Computed values

formula & symmetry & case & theory & average outward relaxation of the first-neighbor shell around the defect [Å] & largest host-atom relaxation distance [Å] \\
\hline
Al$_{2}$Ga$_{4}$N$_{5}$P & #8 & neutral vacant gallium site (site 1 of 4), 36-atom host supercell & r2SCAN meta-GGA & 0.182 & 0.201 \\
ZrLi$_{2}$Cs$_{2}$Se$_{4}$ & #21 & neutral vacant lithium site (site 2 of 2), 36-atom host supercell & r2SCAN meta-GGA & 0.143 & 0.160 \\